DFT results

Within HSE06 on r2SCAN geometries, a Zn atom (bonded to 5 O at 2.02 to 2.15 Å) in amorphous InGaZnO4 (defect-free, melt-quenched sample 5) (remark: such values missed their lab check; a learned potential made the glass) is found to have a ⁶⁷Zn quadrupole coupling C_Q (eQV_zz/h) of 4.2 MHz.